Calculated properties

Mg-Rh-Ir-In compound Mg4RhIrIn2 (P-6m2, #187) by r²SCAN → N(E_F) 0.51 per eV per atom
La-Mg-Au-Sn compound LaMg2Au2Sn2 (R-3m, #166) by r²SCAN → N(E_F) 0.28 per eV per atom
Ta-Mo compound Ta4Mo (I4/m, #87) by r²SCAN → N(E_F) 1.02 per eV per atom
La2Ni2Ge2C (C2/m) by r²SCAN → N(E_F) 0.61 per eV per atom
Ta2Sr2O5N (P4/mmm, #123) by r²SCAN → N(E_F) 0.18 per eV per atom
Y-Sc-Zn compound YSc3Zn4 (P4/mmm, #123) by r²SCAN → N(E_F) 0.82 per eV per atom
Mn3Pd2Au6 (C2/m) by r²SCAN → N(E_F) 0.28 per eV per atom
HfNbSnC (P63mc) by r²SCAN → N(E_F) 0.57 per eV per atom